DFT results

formula; space group; case; functional; remark; result
LiMg2Ga; Fm-3m; dilute Mn solute; r2SCAN meta-GGA; "it replaces Mg; with a chemical potential of 0.0 eV for the replaced atom"; heat of solution from its element 0.15 eV
(10-10) Eu3Cu2Zn2P4 surface; P-3m1; outermost layer a half-occupied layer of Eu, subsurface CuZnP2; r2SCAN meta-GGA; -; moment within spheres of topmost atoms (Eu) 6.86 μB